Calculated properties

- cubic RuAl (ruthenium monoaluminide) (#221), substitutional silicon on the ruthenium site, rich limits set by the pure elements or spontaneous vacancies, ignoring other compounds: r2SCAN (remark: not checked against measurements) defect formation energy of dissolved Si, Ru-rich chemical potentials, bulk Si reference 0.63 eV, defect formation energy of dissolved Si, Al-rich chemical potentials, bulk Si reference -0.79 eV
- pristine TiN(100), reaction Ru(EtCp)(dmpd) → Ru(dmpd)* + EtCp* (Ru(EtCp)(dmpd) = (2,4-dimethylpentadienyl)(ethylcyclopentadienyl)ruthenium) at a full inhibitor layer of butanethiol (bound by BuSH → C4H9S* + ½ H2; 5.6 per nm²), 1.78 nm² cell: r2SCAN+rVV10 (remark: not checked against measurements; a structure isn't fully relaxed; a surface atom is drawn up, over an unknown barrier; from a constrained structure, not a true saddle; its electronic state is in doubt; the inhibitors move aside, over an unknown barrier; the reference layer relaxed to a lower form) transition-state energy relative to the separated reactants 7.40 eV, activation energy from the adsorbed state 7.86 eV, transition-state energy difference between the inhibited and uninhibited surfaces (inhibited − uninhibited, each at its best site) 7.13 eV